Calculated properties

With GGA-PBEsol, we obtain for a neutral Sc-on-Ir antisite in Sc5Ir3 in P63/mcm (32-atom cell, Sc-rich) an E_f of 0.90 eV. Calculations on MoMnFeAl (110) in F-43m, cubic (8.2 Å film) with rMS-RPBEl (remark: doubtful: it includes the strain energy of another functional's geometry) yield a surface energy γ of 2.59 J m-2. Calculations on the (001) surface of Mg5ZnGa6 in Immm (12.7 Å film) with N12 (remark: doubtful) yield a work function φ of 3.59 eV. Calculations on AlBN2 (100) in P-4m2, tetragonal (9.8 Å film) with HSE12s yield a VBM depth below vacuum of 6.47 eV.